Computed values

| Formula | Case | Theory | Height of the Ti atom above its initial position at 109.36 fs [Å] | Height of the Ti atom above its initial position at 137.43 fs [Å] | Height of the Ti atom above its initial position at 171.11 fs [Å] |
|---|---|---|---|---|---|
| initially bare TiN(100), then modified (N replaced by O: 5.6 per nm²) | recoil ejection of Ti from the surface, kick along the outward normal to the Ti atom, which has 3 Ti-N and 2 Ti-O bonds to the surface and lies 0.27 Å below the highest atom, 0.71 nm² cell at 0 K, one trajectory after a recoil of 7.839 eV | r2SCAN molecular dynamics | 3.53 | 4.00 | 4.50 |